{"compound": "NiCo₂Fe₃", "space_group": "P4mm", "method": "MEAM (force field)", "cell volume per atom [Å3/atom]": 11.4}
{"compound": "AlGa₄Sb₅", "space_group": "I-4m2", "method": "HSE06 hybrid DFT", "cell volume per atom [Å3/atom]": 29.0}